Q: What does DFT-HSE06 give for rhombohedral PuTlNa2F6 in R3, rhombohedral?
A: The computed band gap is 3.79 eV.

Task: estimate the DFT-r2SCAN result for cubic NiCa4 in Pm-3m, cubic.
Answer: wavelength (dip in reflectance) 400 nm and reflectance (dip in reflectance) 54 %

Task: estimate the DFT-r2SCAN result for rhombohedral gadolinium orthoaluminate in R-3c, rhombohedral.
Answer: Neel temperature 7.6 K, mean field temperature 10 K, Curie Weiss temperature -7.7 K, magnon bandwidth 0.80 meV, fastest magnon speed 0.26 km/s and slowest magnon speed 0.20 km/s
In experiments on GdAlO3 (Pnma), the Néel temperature is 3.69 K (specific heat peak). In experiments on GdAlO3 (orthorhombic perovskite, Pnma), the Curie-Weiss temperature is -4.6 K.

Task: estimate the DFT-r2SCAN result for tetragonal Co5MnTi4 in P4/mmm, tetragonal.
Answer: electrons per atom (filled shells, Ti 3d) 2.9, band centre from the Fermi level (filled shells, Ti 3d) -2.39 eV, electrons per atom (filled shells, Mn 3d) 5.7, band centre from the Fermi level (filled shells, Mn 3d) -2.37 eV, electrons per atom (filled shells, Co 3d) 7.8 and band centre from the Fermi level (filled shells, Co 3d) -2.48 eV

Q: What does r²SCAN+U shifted to the HSE06 gap give for orthorhombic Mn4Tb2Ba2O11 in Ibam, orthorhombic?
A: The refractive index at long wavelengths is 2.21, the electronic permittivity is 4.88, the refractive index at 589 nm is 2.32, the birefringence at long wavelengths is 0.059, the birefringence at 589 nm is 0.130 and the Abbe number is 12.

Q: What does DFT-r2SCAN give for CoNiSi in Pnma?
A: The states at the Fermi level per eV per atom of its element (Co 3d) is 0.61, the states at the Fermi level per eV per atom of its element (Ni 3d) is 0.48 and the states at the Fermi level per eV per atom of its element (Si 3p) is 0.13.

Task: estimate the r²SCAN+U result for rhombohedral Ni2SrTeO6 in R3, rhombohedral.
Answer: energy above hull 81 meV/atom, density 6.05 g/cm³ and formation energy with spin-orbit coupling -1.663 eV/atom

Q: What does DFT-r2SCAN give for LiRhS2 in P-3m1?
A: The formation energy is -0.97 eV per atom.